DFT results

| crystal | space group | method | remark | result |
|---|---|---|---|---|
| Cs₂PaNp₂S₆ | #12 | HSE06 | - | calculated band gap 1.91 eV |
| Pb₂SbI | #166 | r²SCAN+rVV10 | - | lead 6s occupation number per atom 1.9; occupied Pb 6s band center relative to the valence band maximum -8.63 eV; lead 6p occupation number per atom 1.8; antimony 5s occupation number per atom 1.6; occupied Sb 5s band center relative to the valence band maximum -9.47 eV; antimony 5p occupation number per atom 3.6 |
| Ca₄Ir₆O₁₉ | #197 | r2SCAN | - | electric field gradient Vzz at Ca -1.77 ×10²¹ V/m²; Ca quadrupolar asymmetry parameter ηQ 0.00; Ca quadrupolar coupling constant CQ (absolute value) 1.74 MHz; highest Ca NQR frequency 0.374 MHz |
| Y₈Ge₃SeS₄ | #166 | r2SCAN | - | average Bader volume per Y atom 15.8 Å3; average Bader volume per Ge atom 33.3 Å3; average Bader volume per Se atom 31.2 Å3; average Bader volume per S atom 29.1 Å3 |
| InNbF5 | Imma | r2SCAN | - | Nb–F nearest-neighbor distance 1.90 angstrom; In–F nearest-neighbor distance 2.40 angstrom |
| Sr₃ScZn₄ | #123 | r2SCAN | - | imaginary dielectric function ε2 (interband only) at 0.5 eV 119; imaginary dielectric function ε2 (interband only) at 0.75 eV 53; imaginary dielectric function ε2 (interband only) at 1 eV 26; imaginary dielectric function ε2 (interband only) at 1.25 eV 16; imaginary dielectric function ε2 (interband only) at 1.5 eV 12; imaginary dielectric function ε2 (interband only) at 2 eV 9.9 |
| ZrCuSi2 | P4/nmm | r2SCAN | - | electric field gradient Vzz at Zr 0.30 ×10²¹ V/m²; Zr quadrupolar asymmetry parameter ηQ 0.00; Zr quadrupolar coupling constant CQ (absolute value) 1.27 MHz; highest Zr NQR frequency 0.381 MHz; electric field gradient Vzz at Cu 0.68 ×10²¹ V/m²; Cu quadrupolar asymmetry parameter ηQ 0.00 |
| Hf₄GaC₂Te | #187 | r2SCAN | - | Hf–C nearest-neighbor distance 2.30 angstrom; Hf–Te nearest-neighbor distance 2.91 angstrom; Hf–Ga nearest-neighbor distance 2.94 angstrom |
| CaYSb | I4/mmm | r²SCAN+rVV10 | metallic, and in good metals electrons carry most of the heat | Pugh ratio (K/G) 1.41; speed of sound (longitudinal) 4.62 km s⁻¹; shear wave velocity 2.79 km s⁻¹; average sound velocity 3.08 km s⁻¹; Debye temperature 300 K; lower limit of lattice thermal conductivity 0.61 W m⁻¹ K⁻¹ |
| Ba₃Al₂UO₈ | #164 | r²SCAN+U | - | electron effective mass in the ab plane 30 m0 |
| Pt₆CuIn | #123 | r2SCAN | - | worst-axis resistivity scaling figure of merit ρ0 × λ 7.32 ×10⁻¹⁶ Ω m² |
| Ca₈Ga₂Sn | #12 | r2SCAN | - | elastic stiffness constant C11 45.7 GPa; elastic stiffness constant C12 14.6 GPa; elastic stiffness constant C13 14.3 GPa; elastic stiffness constant C22 59.5 GPa; elastic stiffness constant C23 20.6 GPa; elastic stiffness constant C33 51.6 GPa |
| Ca₂NiPtN | #123 | r2SCAN | - | elastic stiffness constant C11 153 GPa; elastic stiffness constant C12 39.6 GPa; elastic stiffness constant C13 49.2 GPa; elastic stiffness constant C33 294 GPa; elastic stiffness constant C44 34.8 GPa; elastic stiffness constant C66 47.2 GPa |
| TiW | #65 | r2SCAN | - | mean Bader effective charge QB of Ti 1.07 e; mean Bader effective charge QB of W -1.07 e |
| HfZnIn | #187 | r2SCAN | - | imaginary dielectric function ε2 (interband only) at 3 eV 18; imaginary dielectric function ε2 (interband only) at 5 eV 12 |
| La₈IrPt₃Te₄ | #166 | r²SCAN+rVV10 | - | N(EF) 0.58 per eV per atom |